Simulation summary

[DFT (r2SCAN)] copper interfacial diffusion at the coincidence-lattice interface of Ru(0001) against N-terminated TiN(111), 16:13 surface unit cells, twist angle 13.9°, in-plane strain in TiN of 0.3% and 0.3% (remark: this method missed its lab check; an idealized interface; not relaxed in its magnetic state): E_m(Cu_Ru–V_Ru) along [2-1-10] = 2.23 eV, E_m(Cu_Ru–V_Ru) along [01-10] = 2.23 eV
[DFT (r2SCAN)] Cu diffusion along the Σ13 (31-40)[0001] symmetric tilt grain boundary in hcp Ru (remark: this method missed its lab check): E_m(Cu_Ru–V_Ru) along [0001] = 1.62 eV, E_m(Cu_Ru–V_Ru) along [5-720] = 1.78 eV, Cu interstitial/interstitialcy migration energy, [0001] direction = 1.56 eV, Cu interstitial/interstitialcy migration energy, [5-720] direction = 1.96 eV